[r2SCAN+U] CaBiCoO5 [P21/c, No. 14]: max. atomic-sphere spin moment ms = 2.86 Bohr magnetons, average spin splitting within 1 eV below the valence band maximum = 0.016 eV, average spin splitting within 1 eV above the conduction band minimum = 0.021 eV, E(best non-AM order) − E(best AM order) = 0.4 meV per magnetic atom
[r²SCAN] WCr2B4 [Immm, No. 71]: max. atomic-sphere spin moment ms = 1.69 Bohr magnetons
[r²SCAN] CrPd2Cu2 [C2/m, No. 12]: max. atomic-sphere spin moment ms = 3.35 Bohr magnetons
[r²SCAN] FeNb2Se4 [C2/m, No. 12]: max. atomic-sphere spin moment ms = 3.24 Bohr magnetons
[r2SCAN+U] Mg2MnO3 [Immm, No. 71]: max. atomic-sphere spin moment ms = 4.18 Bohr magnetons
[r2SCAN+U] Ba(VO)2(PO4)2 [P21/c, No. 14]: max. atomic-sphere spin moment ms = 0.72 Bohr magnetons, E(best non-AM order) − E(best AM order) = -1.9 meV per magnetic atom
[r²SCAN] Eu2YTaO6 [P21/c, No. 14]: max. atomic-sphere spin moment ms = 6.67 Bohr magnetons, E(best non-AM order) − E(best AM order) = -2.9 meV per magnetic atom
[r²SCAN] YFeAl5 [P4/mmm, No. 123]: max. atomic-sphere spin moment ms = 1.73 Bohr magnetons
[r²SCAN] BiTiRuO6 [P312, No. 149]: max. atomic-sphere spin moment ms = 1.54 Bohr magnetons
[r²SCAN] Ba4Ru3NbO12 [R-3m]: max. atomic-sphere spin moment ms = 0.86 Bohr magnetons
[r²SCAN] Y2FeRhAl4 [Amm2]: max. atomic-sphere spin moment ms = 2.28 Bohr magnetons
[r2SCAN+U] SrCrVO5 [C2/c, No. 15]: max. atomic-sphere spin moment ms = 2.26 Bohr magnetons, average spin splitting within 1 eV below the valence band maximum = 0.020 eV, average spin splitting within 1 eV above the conduction band minimum = 0.058 eV, E(best non-AM order) − E(best AM order) = -0.1 meV per magnetic atom